Computed values

* trigonal Li2Ba3TaO6 (space group P-3m1, no. 164): DFT (r2SCAN) Ba 5d projected DOS at the Fermi level (states/eV per Ba atom) 0.22, Ta 5d projected DOS at the Fermi level (states/eV per Ta atom) 0.030, O 2p projected DOS at the Fermi level (states/eV per O atom) 0.022
* orthorhombic TiIr5 (space group Cmmm, no. 65): DFT (r2SCAN) average volume of titanium atoms by Bader partitioning 8.2 Å^3, average volume of iridium atoms by Bader partitioning 15.5 Å^3